{"formula": "Al3Zn5P4", "sg": "Cm", "xc": "DFT-PBEsol", "remark": "doubtful", "ΔH_mix relative to Al2P (P-3m1) and Zn2P (P-3m1) [meV/atom]": 5.583}